First-principles data

Formula & Space group & Method & Mixing enthalpy with respect to Pnnm NaHF$_2$ and Pnnm NaHCl$_2$ [meV/atom] \\
\hline
Na$_4$H$_4$ClF$_7$ & Cm & PBEsol & 19.04 \\